{"compound": "Zr8Si7O28(AsO4)", "space_group": "I-4, tetragonal", "method": "PBE0", "theoretical density [g cm⁻³]": 5.28, "decomposition energy ΔE_d (compound minus competing phases) [meV atom⁻¹]": 116}
{"compound": "TaNiAs", "space_group": "Pnma, orthorhombic", "method": "DFT (r2SCAN)", "theoretical density [g cm⁻³]": 12.41, "decomposition energy ΔE_d (compound minus competing phases) [meV atom⁻¹]": 36, "energy of cohesion [eV/atom]": 5.61, "D(E_F) [per eV per atom]": 0.12}